Calculated properties

## Hf3Zr2WN6 (P3m1)
DFT (PBEsol) results
bulk modulus: 285 GPa